Computed values

Within PET-OMat-S (machine-learned potential), GaPt2Sb (space group #31) is found to have a min. optical phonon freq. at Γ (imag. as negative) of 51.01 1/cm.

Ta2NbN3 (space group P-62c) was studied in PBEsol, where its min. optical phonon freq. at Γ (imag. as negative) equals 151.6 1/cm.

AlIn2PAs2 (space group #8) was studied in LDA, where its min. optical phonon freq. at Γ (imag. as negative) equals 60.01 1/cm.

Cu3InO2 (space group #3) was studied in MACE-MPA-0 (machine-learned potential), where its min. optical phonon freq. at Γ (imag. as negative) equals 27.48 1/cm.